Compound & Symmetry & System & Theory & Remark & ω_max(Γ) [cm-1] \\
\hline
LaMnFePb2 & I-4m2 & - & PET-OMat-S (machine-learned potential) & not the ground state; without LO-TO splitting & 177 \\
VPd3 & Pm-3m & +1.6% biaxial strain in the (111) plane & HSE06 & not the ground state; without LO-TO splitting & 193 \\
Pb₂ScNbO₆ & P4/mmm & - & HSE06 & without LO-TO splitting & 763 \\
PdPtBr₆ & R3̄ & in the unit cell of NiPtBr₆ & HSE06 & doubtful: a missing or small moment may come from starting with too little spin, or none; without LO-TO splitting & 212 \\
CuAuSn & I4/mmm & - & LDA & without LO-TO splitting & 209 \\
Hf₅Pt₃ & P4̄m2 & uniaxial ε_[001] = +3%, ε⊥ = 0 & PBEsol & without LO-TO splitting & 231 \\
BaSr₂Tl₃S₃Cl₃ & Cm & - & r2SCAN & without LO-TO splitting & 221 \\
Ag₃Y₆Al₂In & Immm & - & PET-OMat-S (machine-learned potential) & without LO-TO splitting & 229 \\